First-principles data

Q: What does r²SCAN+rVV10 give for the point defect V_Ti⁰ (3-fold site) in Ti₃SiN₂ [P6₃/mmc] (48-atom supercell)?
A: The density of states within about 0.4 eV of the Fermi level is 0.371 states/eV per atom.

Task: estimate the DFT-HSE06 result for Co₈Ga [I4/mmm].
Answer: density of states within about 0.4 eV of the Fermi level 0.419 states/eV per atom, spin polarisation near the Fermi level -48.10 % and largest spin moment on one atom 1.916 μB